Calculations on SrBe₁₃ in Fm-3c with r2SCAN yield an unscreened Drude ħω_p of 2.93 eV, a lowest-energy plasmon of 16.04 eV, a solar absorptance of an opaque sample of 45 %, a T_lum (film thickness 10 nm) of 25 % and an average interband ε₂ between 800 and 2500 nm of 29.
Calculations on ScZr7 in Fm-3m with r2SCAN yield an unscreened Drude ħω_p of 5.25 eV, a lowest-energy plasmon of 7.80 eV, a negative of the ratio of the real to the imaginary part of the permittivity at 633 nm of 0.29, a solar absorptance of an opaque sample of 36 %, a T_lum (film thickness 10 nm) of 26 % and an average interband ε₂ between 800 and 2500 nm of 36.
Calculations on Nb3Co5 in Cmmm with r2SCAN yield an unscreened Drude ħω_p of 2.99 eV, a lowest unscreened intraband plasma energy over electric-field directions of 2.82 eV, a lowest-energy plasmon of 17.34 eV, a solar absorptance of an opaque sample of 43 %, a T_lum (film thickness 10 nm) of 16 % and a width of the photon-energy range with hyperbolic dispersion of 0.00 eV.
With r2SCAN, we obtain for Heusler Rh2CuSn in Fm-3m an unscreened Drude ħω_p of 5.10 eV, a lowest-energy plasmon of 18.87 eV, a negative of the ratio of the real to the imaginary part of the permittivity at 633 nm of 0.13, a solar absorptance of an opaque sample of 43 %, a T_lum (film thickness 10 nm) of 27 % and an average interband ε₂ between 800 and 2500 nm of 22.
With r2SCAN, we obtain for MgAg₄Au₅ in P4/mmm an unscreened Drude ħω_p of 7.42 eV, a lowest unscreened intraband plasma energy over electric-field directions of 7.18 eV, a negative of the ratio of the real to the imaginary part of the permittivity at 633 nm of 2.8, a solar absorptance of an opaque sample of 18 %, a T_lum (film thickness 10 nm) of 46 % and a width of the photon-energy range with hyperbolic dispersion of 0.00 eV.
Calculations on delta-titanium(II) hydride in Fm-3m with r2SCAN yield an unscreened Drude ħω_p of 3.06 eV, a lowest-energy plasmon of 12.56 eV, a negative of the ratio of the real to the imaginary part of the permittivity at 633 nm of 0.15, a solar absorptance of an opaque sample of 44 %, a T_lum (film thickness 10 nm) of 28 % and an average interband ε₂ between 800 and 2500 nm of 33.
Calculations on Hf₂TaB₆ in P6/mmm with r2SCAN yield an unscreened Drude ħω_p of 6.99 eV, a lowest-energy plasmon of 22.65 eV, a negative of the ratio of the real to the imaginary part of the permittivity at 633 nm of 0.10, a solar absorptance of an opaque sample of 38 %, a T_lum (film thickness 10 nm) of 31 % and a width of the photon-energy range with hyperbolic dispersion of 0.00 eV.
With r2SCAN, we obtain for Ca₈Pd₂Sb in C2/m an unscreened Drude ħω_p of 2.29 eV, a lowest unscreened intraband plasma energy over electric-field directions of 2.17 eV, a lowest-energy plasmon of 9.88 eV, a negative of the ratio of the real to the imaginary part of the permittivity at 633 nm of 0.64, a solar absorptance of an opaque sample of 45 % and a T_lum (film thickness 10 nm) of 50 %.